{"formula": "In2GaAlO6", "sg": "R3", "case": "+1.5% uniaxial strain along [0001]", "xc": "PBE", "V/N [Å³ per atom]": 11}
{"formula": "ordered InSb0.25As0.5P0.25", "sg": "P-42m, no. 111", "xc": "SevenNet-0 (machine-learned potential)", "V/N [Å³ per atom]": 30}
{"formula": "WHfSe4", "sg": "P3m1, no. 156", "xc": "LDA", "V/N [Å³ per atom]": 21}
{"formula": "In12P6BiSb4As", "sg": "Cm", "xc": "PBEsol", "V/N [Å³ per atom]": 30}